Computed values

SCAN+rVV10 predicts that the (010) surface of Ag5BiTe6 (space group C2/m) (18.6 Å film) has a theoretical Eg of 0.00 eV. HSE06 gives MoPt2Si2Ge (space group Pmc21) a theoretical Eg of 0.00 eV. HSE06 gives the (11-20) surface of RuCoNi2 (space group R-3m) (6.3 Å film) a theoretical Eg of 0.00 eV. HSE06 gives the (001) facet of Ca-Mg-In compound CaMgIn (space group Pnma) (film thickness 17.5 Å) a theoretical Eg of 0.00 eV. HSE12s gives the (110) facet of Ag-Cu compound Ag₃Cu₇ (space group P4/mmm) (film thickness 4.0 Å) a theoretical Eg of 0.00 eV. HISS gives the rubidium silver rhodium chloride Rb₂AgRhCl₆ (space group P3̄m1) a theoretical Eg of 3.65 eV. HSE06 predicts that HgGe2S2 (space group R-3m) has a theoretical Eg of 0.61 eV. mBEEF predicts that the (112̄0) facet of lanthanum iridium germanide LaIrGe (space group P6₃/mmc) (film thickness 8.5 Å) has a theoretical Eg of 0.00 eV. In the lab, bulk LaIrGe (tI12 (LaPtSi), I41md) shows a band gap of 0 eV (a metal, no gap). HSEsol predicts that the manganese hafnium tungsten oxide Mn₂HfWO₈ (space group Cmmm) (remark: not the ground state) has a theoretical Eg of 2.49 eV. HSE06 predicts that Al₅GaP₅As (space group P1) has a theoretical Eg of 2.16 eV. HISS+SOC predicts that the (001) facet of trirutile MgBi₂O₆ (film thickness 4.9 Å) has a theoretical Eg of 3.28 eV. Experimentally, MgBi2O6 (P42/mnm) has a band gap of 1.8 eV (approximate, n-type conducting). rev-vdW-DF2 gives the aluminum bismuth sulfide AlBiS₂ (space group R3̄m) a theoretical Eg of 0.00 eV. HSE06 gives the (101̄0) facet of barium palladium germanide BaPdGe₂ (space group R3̄m) (film thickness 12.4 Å) a theoretical Eg of 0.00 eV. HSE06 predicts that Li₂CuPS₄ (space group Aem2) has a theoretical Eg of 3.28 eV. HSE06 predicts that the (010) facet of ordered Mg₀.₄Cd₀.₄Hg₀.₂S (space group Cm) (film thickness 4.1 Å) has a theoretical Eg of 3.37 eV. LAK predicts that Ti3Ni2Pt2Bi4 (space group C2) has a theoretical Eg of 0.64 eV. HSE06 gives CoVS3 (space group P21/m) a theoretical Eg of 0.00 eV. HSE06 gives Pb₄SnSe₂Te₃ (space group Imm2) a theoretical Eg of 0.77 eV. HSE06 gives a (100) thin film of hafnium selenide Hf₄Se (approximately 8 Å thick, with Sn on the outermost Hf sites) a theoretical Eg of 0.00 eV. HSE06 predicts that the (11-20) surface of SrCa3Cu4 (space group P3m1) (8.3 Å film) has a theoretical Eg of 0.00 eV. r2SCAN gives the Ta-Ir-Rh-Co compound TaIrRhCo (space group P1̄) a theoretical Eg of 0.00 eV. evGW0@PBEsol gives Bi2STeI2 (space group Pm) a theoretical Eg of 2.01 eV. HISS+SOC predicts that the (110) surface of Pb2HgF6 (space group Immm) (10.0 Å film) has a theoretical Eg of 5.03 eV. r2SCAN gives the osmium thallium oxide OsTlO₃ (space group R3̄) (remark: doubtful: the gap is so narrow that the bands may be crossed or inverted) a theoretical Eg of 0.05 eV.